Crystal, Case, Theory, Remark, "log₁₀ of the net reaction rate per surface site (s⁻¹) at 150 °C, side reactions ignored", "log₁₀ of the net reaction rate per surface site (s⁻¹) at 250 °C, side reactions ignored", "log₁₀ of the net reaction rate per surface site (s⁻¹) at 350 °C, side reactions ignored"
methylated a-SiO2 (SiOCH model) with 2.8 Si-CH3 and 1.4 OH per nm², "reaction O-H* + CoCp2 → O-Co(C5H5)* + CpH (CoCp2 = bis(cyclopentadienyl)cobalt) at a full inhibitor layer of (dimethylamino)trimethylsilane (bound by SiMe3(NMe2) + H* → SiC3H9* + C2H7N; 0.7 per nm²), 1.45 nm² surface unit cell, gas-phase pressure of 10 Pa", transition-state theory on r2SCAN+rVV10, not checked against measurements; one patch of a glass that a learned potential made; the slab may have a lower form; with estimated vibrations, -13.4, -10.8, -9.1